Calculated properties

| Crystal | Symmetry | Method | Remark | Result | observed |
|---|---|---|---|---|---|
| Zr2NiRuBi2 | No. 122 | r²SCAN | - | mean Bader charge (Zr) 1.52 e; mean Bader charge (Ni) -0.88 e; mean Bader charge (Ru) -1.27 e; mean Bader charge (Bi) -0.45 e | - |
| L10 NiPt | No. 123 | r²SCAN | - | formation energy -0.13 eV/atom | Pt0.5Ni0.5 (alloy, Fm-3m): formation enthalpy = -9.264 kJ/mol (298 K, solid solution, from solid Pt and Ni) |
| CaPtAuSb2 | No. 11 | r²SCAN | - | states at Fermi level with spin-orbit coupling 0.26 per eV per atom | - |
| AgIn2 | No. 225 | r²SCAN | - | formation energy -0.07 eV/atom | - |
| Ho2SiO4Se | Pbcm | r²SCAN | - | mean Bader charge (Ho) 2.17 e; mean Bader charge (Si) 3.30 e; mean Bader charge (O) -1.60 e; mean Bader charge (Se) -1.27 e | - |
| Li3Tb2YSe6 | No. 12 | HSE06 | 4f levels left out | computed band gap 2.34 eV | - |
| AuIn | No. 62 | r²SCAN | - | electrons per atom (filled shells, Au 5d) 9.6; band centre from the Fermi level (filled shells, Au 5d) -5.05 eV; electrons per atom (filled shells, In 5s) 1.3; band centre from the Fermi level (filled shells, In 5s) -5.47 eV; electrons per atom (filled shells, In 5p) 2.0; band centre from the Fermi level (filled shells, In 5p) -3.86 eV | - |
| RbKTe5 | No. 8 | r2SCAN+rVV10 | - | electron mass (at 27° from [101]) 0.061 m_e; electron mass (at 13° from [10−1]) 1.9 m_e; electron mass (along b) 2.6 m_e | - |
| YInSe3 | No. 160 | r2SCAN+rVV10 | - | gap slope with pressure 113 meV/GPa; computed gap slope with log volume -3.88 eV; computed least direct gap slope with log volume -3.88 eV; hydrostatic bulk modulus 34.4 GPa | - |
| LaMgNi2As2 | No. 164 | r²SCAN | - | volume 17.3 Å³/atom | - |
| NaFe(PO4)F | No. 60 | r2SCAN+U | - | energy above hull 48 meV/atom; density 3.13 g/cm³ | - |
| RbRa2AtO6 | R-3 | r²SCAN | - | formation energy -1.70 eV/atom | - |